{"formula": "Ti_2 cluster on Si(111):H with each top-layer Si atom bonded to one H", "case": "lowest form found, including any reaction with the surface", "xc": "r²SCAN+rVV10", "remark": "it reacts with the surface, and a lower structure may well be missing", "shortest Ti-Ti distance within the cluster [Å]": 2.55, "shortest distance to a surface H atom [Å]": 1.81, "net Hirshfeld spin moment on the cluster [μB]": 0.0, "adhesion energy against the free cluster frozen in this shape (positive if bound) [eV]": 5.54}
{"formula": "amorphous In-Zn oxide (In:Zn = 5:1)", "case": "metal atom (of those within 4 Å) whose 1s level changes most at an O vacancy (charge +2)", "xc": "HSE06 on r²SCAN geometries", "remark": "such values missed their lab check, which had only other elements; a learned potential made the glass; some sites aren't minima in HSE06; some sites include a lasting rearrangement of the glass", "size of the quadrupole coupling C_Q of ¹¹⁵In (mean over 7 sites where that is In) [MHz]": 284, "size of the quadrupole coupling C_Q of ¹¹⁵In (lowest of 7 sites where that is In) [MHz]": 152, "size of the quadrupole coupling C_Q of ¹¹⁵In (highest of 7 sites where that is In) [MHz]": 528, "scatter (1σ) of the size of the quadrupole coupling C_Q of ¹¹⁵In (over 7 sites where that is In) [MHz]": 119}
{"formula": "zinc-blende SiGe", "sg": "F-43m", "case": "interstitial B, an ordered alloy, net spin 0 μB at charge +1 and 1 μB at charge 0, in a metastable form at charge +1", "xc": "DFT-r2SCAN", "remark": "one charge is never the lowest (negative U); such values missed their lab check", "emission width at 0 K (hole capture at charge 0) [eV]": 0.13}
{"formula": "F-43m SiGe containing 8.7×10²⁰ cm⁻³ of Sb_Si defects (3.7% of Si sites)", "case": "ordered alloy, periodic array of neutral dopants, at the undoped r2SCAN lattice, no spin-orbit coupling", "xc": "LAK on r²SCAN geometries", "remark": "not checked against measurements", "band velocity relative to the undoped band's (corrected for the array's band folding, at the Fermi surface)": 0.99, "spectral weight kept by the unfolded band (at the Fermi surface) [%]": 98, "share of the band on Sb (at the Fermi surface) [%]": 5.3, "share of the band on the replaced atom before doping (at the Fermi surface) [%]": 1.7}
{"formula": "HfSiO4", "sg": "I41/amd", "case": "vacancy of Hf next to interstitial H, charge -1, C1 symmetry, local vibrational mode: the 3rd highest of 3 found about its light atoms, in a phonon gap", "xc": "DFT-r2SCAN", "remark": "its lab check passed, but had no case like this; further local modes may be missing; may lie within the host's longitudinal optical band", "harmonic wavenumber [cm-1]": 714, "harmonic wavenumber (¹⁸O in place of ¹⁶O at the defect's O) [cm-1]": 706}
{"formula": "O_i defect in amorphous In-Ga-Zn oxide, cation ratio In:Ga:Zn = 10:1:1", "case": "at a site where it rests at charge 0 as a peroxide ion, with O bonded to In at 2.29 Å, In at 2.37 Å, and O bonded to Zn at 2.07 Å, In at 2.18 Å, In at 2.30 Å, Fermi level at the conduction band minimum, against ½O2", "xc": "DD-PBE0", "remark": "a learned potential made the glass; not checked against measurements, and a related check on crystals missed; a single hole may be bound too weakly; one site in one model", "formation energy (charge -1) [eV]": 0.17}
{"formula": "the gas-phase reaction Ni(CO)3(PH3) → Ni(CO)2(PH3) + CO", "xc": "a collision-limit estimate on ωB97M(2)//PBE0-D3(BJ)", "remark": "not checked against measurements", "log10 of an upper bound on the high-pressure rate constant in s⁻¹ (200 °C)": 0.7, "log10 of an upper bound on the high-pressure rate constant in s⁻¹ (300 °C)": 3.8, "log10 of an upper bound on the high-pressure rate constant in s⁻¹ (400 °C)": 6.0}
{"formula": "Si substituting for Ni at the metastable form of the coincidence interface of Si-terminated NiSi2(111) with O-terminated α-quartz SiO2(0001)", "case": "one antisite atom per 0.88 nm², matched at 7:4 surface cells, rotated by 19.1°, SiO2 strained by 2.4% and 2.4%", "xc": "RPBE", "remark": "the same calculation in r2SCAN missed its lab check; an idealized interface, with no sites tried inside the SiO2; the partner has distorted; the clean interface may be only metastable; the fracture surfaces are metastable; the conductor would break within itself first; the bare oxygen-rich face may have a lower form", "Rice-Wang change in the work of separation per antisite atom (negative if embrittling) (antisite atom on the NiSi2 fracture surface) [eV]": -0.89}
{"formula": "anatase TiO₂:Ga,Mo (2 Ga and 1 Mo at Ti sites, 16-formula-unit cell)", "case": "lowest arrangement found, stress-free, space group P-4m2, the ideal anatase cell's axes a ≤ b", "xc": "DFT (LDA)", "remark": "not checked against measurements", "lattice constant a [Å]": 3.735, "lattice constant b [Å]": 3.735, "lattice constant c [Å]": 9.570, "volume per formula unit [Å³]": 33.38}
{"formula": "wz-AlN with a cation-site Gd concentration of 4.17%", "case": "stress-free, one quasi-random Al46Gd2N48 cell, lowest unconstrained path found for polarization reversal in 48 formula units", "xc": "DFT-r2SCAN", "remark": "not checked against measurements", "switching barrier [meV per formula unit]": 79.4}
{"formula": "saturated AlN(101̄0) with one Al–NH₂ bond per topmost Al and one N–H bond per topmost N", "case": "band of the rock of NH2 bonded to Al (mixed with the Al-N stretch of NH2 bonded to Al; 6 modes per cell) at the reacting site before the step N-H* + MoO2Cl2 → N-MoO2Cl* + HCl, 0.9 nm² cell", "xc": "r²SCAN+rVV10", "harmonic wavenumber (intensity-weighted mean) [cm-1]": 730, "harmonic wavenumber with D in place of H [cm-1]": 548}
{"formula": "two-atom system of uncharged Ca and Cd in free space", "case": "lowest electronic state found, spin-unrestricted", "xc": "scalar-relativistic Hartree-Fock", "remark": "unlike r2SCAN's", "net number of unpaired spins (0.45 Å apart)": 2, "net number of unpaired spins (2.6 Å apart)": 2}
{"formula": "β-Si₃N₄(0001) bearing 6.0 NH₂ and 6.0 NH per nm², following the adsorption of 4.0 HF per nm²", "case": "1.50 nm² cell", "xc": "RPBE//r²SCAN+rVV10", "shift of the vacuum level from the unmodified surface (against the potential deep in the slab) [eV]": 0.68}
{"formula": "reaction MoF* → Mo* + F* on Mo(321) precovered with 5.4 F per nm²", "case": "1.11 nm² cell", "xc": "rev-vdW-DF2", "Mo-F distance in the transition state (breaking bond) [Å]": 2.68, "magnitude of the transition state's imaginary frequency (rigid slab) [cm-1]": 70, "net Bader charge on the adsorbate in the transition state [e]": -0.66, "zero-point correction to the forward barrier [eV]": -0.02}
{"formula": "gaseous SiH2⁺", "case": "doublet, cation of: silylene", "xc": "ωB97X-D3(BJ)", "Hirshfeld charge on the Si atom [e]": 0.91, "Hirshfeld charge on each H atom [e]": 0.04, "Hirshfeld spin population on the Si atom": 0.82, "Hirshfeld spin population on each H atom": 0.09}
{"formula": "SiH₂I* → SiHI* + H* on the Si-terminated NiSi₂(111) surface", "xc": "harmonic transition-state theory on optB88-vdW//rev-vdW-DF2", "remark": "the same calculation in rev-vdW-DF2 missed its lab check on barriers", "log10 of the forward rate constant in s⁻¹ (200 °C)": 4.5, "log10 of the forward rate constant in s⁻¹ (300 °C)": 5.8, "log10 of the forward rate constant in s⁻¹ (400 °C)": 6.7, "log10 of the backward rate constant in s⁻¹ (300 °C, per site at unit coverages)": 7.4}
{"formula": "H₂O + GaCl₂(PH₂)(H₂O) → PH₃ + GaCl₂(OH)(H₂O) (in water)", "case": "undissociated molecules at 1 mol/L in pure water, no explicit solvent", "xc": "LC-ωPBE-D3(BJ)/SMD//B3LYP-D4", "remark": "checked against only a few measurements", "Gibbs energy of reaction at 25 °C [kJ/mol]": -10.7}
{"formula": "gaseous triethoxoaluminium (Al(OEt)3)", "case": "C atom (bonded to 2 H, O and C; one of 3 alike), isolated molecule", "xc": "r²SCAN ΔSCF on r²SCAN+rVV10 geometries", "remark": "its lab check passed, but lacked some of these elements", "core-level C 1s binding energy (from the vacuum level, calibrated to one measured line) [eV]": 292.03, "core-level C 1s binding-energy shift (relative to C bonded to 4 H in gaseous CH4) [eV]": 1.19, "initial-state part of the C 1s shift (relative to C bonded to 4 H in gaseous CH4) [eV]": 1.81, "final-state (screening) part of the C 1s shift (relative to C bonded to 4 H in gaseous CH4) [eV]": -0.62}
{"formula": "P42/nmc tetragonal HfO₂, Gd on 6.25% of cation sites, compensating O vacancies on 1.56% of O sites", "case": "stress-free, one quasi-random Hf30Gd2O63 cell", "xc": "r²SCAN+rVV10", "remark": "the cell is held, and may deform if free", "mean Born effective charge of Gd [e]": 4.04, "mean Born effective charge of Hf [e]": 5.25, "mean Born effective charge of O [e]": -2.63}
{"formula": "PdAl", "sg": "P2₁3, cubic", "case": "point defect Alᵢ, in an open site, not as a dumbbell, lowest such form found", "xc": "RPBE + dilute-defect thermodynamics", "remark": "not checked against measurements", "effective (Arrhenius) formation energy at 300 °C (stoichiometric crystal) [eV]": 3.41, "effective (Arrhenius) formation energy at 300 °C (0.2 at.% excess Al) [eV]": 2.70, "effective (Arrhenius) formation energy at 300 °C (0.2 at.% excess Pd) [eV]": 4.13}
{"formula": "aqueous-phase ligand exchange between [SnF₂(OH)₂(H₂O)₂] and HF yielding [SnF₃(OH)(H₂O)₂] + H₂O", "xc": "ωB97M-V/SMD//B3LYP-D4 with no outer waters", "remark": "not checked against measurements, and ωB97M-V/SMD's mean absolute error on binding constants is 8.1 log units", "log10 of the equilibrium constant at 25 °C": 6.1, "standard Gibbs energy of reaction at 25 °C [kJ/mol]": -34.8}
{"formula": "amorphous In-Ga-O with In:Ga = 1:5", "case": "O atom (neighbours Ga at 1.84 Å (which has 4 O), Ga at 1.92 Å (6 O), In at 2.14 Å (6 O); 2.31 Å from the defect) at interstitial H (charge 0; as H on metal; nearest metals Ga at 2.2 Å, In at 2.8 Å, Ga at 2.8 Å, Ga at 3.0 Å and Ga at 3.1 Å)", "xc": "LAK on r²SCAN geometries", "remark": "a learned potential made the glass; the structure isn't a minimum in HSE06; this form is never the stable one in HSE06", "net s spin on the atom (in its PAW sphere) [electrons]": 0.004, "net p spin on the atom (in its PAW sphere) [electrons]": 0.053}
{"formula": "gaseous InMe(NCO)⁺", "case": "singlet, cation of: (isocyanato)(methyl)indium", "xc": "ωB97X-D3(BJ)", "In-C distance (center to ligand) [Å]": 2.074, "In-N distance [Å]": 1.918, "C-In-N angle [degrees]": 175}
{"formula": "a-In–Ga–Zn–O with cation ratio In:Ga:Zn = 2:1:3", "case": "In atom (bonded to 6 O; 3.59 Å from the defect) at an O vacancy (charge +2; the missing O was bonded to 1 In and 2 Zn; nearest metals Zn at 2.2 Å, Zn at 2.3 Å, In at 2.4 Å, Zn at 3.1 Å and In at 3.1 Å)", "xc": "DFT-r2SCAN", "remark": "such values missed their lab check, which had only other elements; a learned potential made the glass", "quadrupole coupling C_Q of ¹¹⁵In [MHz]": 198, "field-gradient asymmetry η": 0.88}